Calculated properties

| Compound | Symmetry | Theory | Remark | Magnetic moment [μB per atom] |
|---|---|---|---|---|
| AcGaO3 | R-3c | HSE06 | - | 0.00 |
| BaCeO2(O2) | P42/mmc | r²SCAN | - | 0.00 |
| Li2Mg3Mo5N10 | R3m | r²SCAN | - | 0.00 |
| Nb2NSe2 | P63mc | r²SCAN+rVV10 | - | 0.00 |
| Ca2PN3 | Cmce | r²SCAN | - | 0.00 |
| Cu19Sn20I | P-3m1 | r²SCAN+rVV10 | - | 0.00 |
| MgRuS2 | P-3m1 | r²SCAN | - | 0.00 |
| Zr3Pt2N2 | R-3m | r²SCAN | - | 0.00 |
| TlAsO2 | Ama2 | r²SCAN | - | 0.00 |
| SrZn4Se5 | P213 | r²SCAN | - | 0.00 |
| AgHg2BS4 | I-42m | r²SCAN | - | 0.00 |
| inverse spinel cobalt gallate | Imma | HSE06 | - | 0.00 |
| YSiTe3 | P21/c | r²SCAN+rVV10 | - | 0.00 |
| hafnium(IV) nitride (Hf3N4) | P2/c | r²SCAN | - | 0.00 |
| Zr2W3Re | R-3m | r²SCAN | - | 0.00 |
| AgNO3 | Pbca | r²SCAN+rVV10 | - | 0.00 |
| LiHfRh4Ga2 | P4/mmm | r²SCAN | - | 0.00 |
| aluminum monoselenide (AlSe) | P63/mmc | HSE06 | - | 0.00 |
| SrBi4ZnO12 | P21/m | r²SCAN+rVV10 | - | 0.00 |
| Ag2BiCuAl4O12 | P-1 | r²SCAN | the magnetic order is undecided | 0.10 |
| praseodymium hexaboride (PrB6) | Pm-3m | r²SCAN | 4f moments left out | 0.00 |
| SrNd2Ga2O7 | Cmcm | r²SCAN | 4f moments left out | 0.00 |
| Nb5Tl2Te2 | I4/mmm | r²SCAN+rVV10 | - | 0.00 |
| Bi2Mg4O9 | Pbcn | r²SCAN | - | 0.00 |